DFT-r2SCAN predicts that the indium aluminum phosphide InAlP₂ in Pmmn has a density of states within about 0.2 eV of the Fermi energy of 0.418 states/eV per atom.
SG4 predicts that SrGa2Ge2 in P-3m1 has a density of states within about 0.2 eV of the Fermi energy of 0.206 states/eV per atom.
AM05 predicts that WTi3N4 in P3m1 has a density of states within about 0.2 eV of the Fermi energy of 0.656 states/eV per atom.
MS-PBEl predicts that the magnesium cobalt boride MgCoB in P4/nmm has a density of states within about 0.2 eV of the Fermi energy of 0.220 states/eV per atom.
rev-vdW-DF2 gives CaZn2WAs4 in I-42m a density of states within about 0.2 eV of the Fermi energy of 0.107 states/eV per atom.
DFT-HSE06 predicts that MnFe₅ intermetallic in F-43m (external pressure of 5 GPa) (remark: doubtful: the run may have ended in a false, metastable or unconverged electronic or spin state) has a density of states within about 0.2 eV of the Fermi energy of 0.775 states/eV per atom and a DOS spin polarization near EF of -74.10 %.
r²SCAN+SOC gives the hafnium molybdenum nickel silicide HfMoNiSi₂ in I-4m2 a density of states within about 0.2 eV of the Fermi energy of 0.614 states/eV per atom.
DFT-HSE06 predicts that MoRu4Co in R3 (+1.6% biaxial strain in the (0001) plane) has a density of states within about 0.2 eV of the Fermi energy of 0.915 states/eV per atom, a strain energy per atom of 11.73 meV per atom and a direction-averaged in-plane stress σip (positive for tension) of 8.684 GPa.
optB88-vdW predicts that Hf₂Pb intermetallic in Cmcm has a density of states within about 0.2 eV of the Fermi energy of 0.821 states/eV per atom.
DFT-PBEsol gives RuPtGaAl intermetallic in F-43m a density of states within about 0.2 eV of the Fermi energy of 0.371 states/eV per atom, a mean magnitude of the group velocity on the Fermi surface of 4.289 10⁵ m/s, a Hill-averaged shear modulus GH of 70.57 GPa, a VRH Young's modulus of 191.1 GPa, a stiffness matrix element C11 of 272.5 GPa and a stiffness matrix element C12 of 190.6 GPa.
LAK gives Ge2 In2 S5 in P-3m1 a density of states within about 0.2 eV of the Fermi energy of 0.172 states/eV per atom.
DFT-HSE06 gives SrNiCuAl intermetallic in R3m a density of states within about 0.2 eV of the Fermi energy of 0.478 states/eV per atom and a mean magnitude of the group velocity on the Fermi surface of 6.764 10⁵ m/s.